Calculated properties

We ran DFT-PBE on alpha-Al2O3 [R-3c] and found that its density ρ is 3.868 g/cm3, its mean nearest-neighbor separation is 1.874 Å, its a-axis lattice constant is 4.808 Å, its lattice parameter c is 13.12 Å and its mean distance between the aluminum site and the 6 closest atoms is 1.932 Å. In experiments on it, the density is 3.9 g/cm³ (trigonal) and a = 4.759, c = 12.91 Å. We ran DFT-PBE on SnSiO4 [C2] and found that its density ρ is 3.106 g/cm3, its mean nearest-neighbor separation is 1.713 Å, its a-axis lattice constant is 5.316 Å, its lattice parameter b is 9.414 Å, its lattice parameter c is 9.008 Å and its mean distance between the tin site and the 4 closest atoms is 1.945 Å.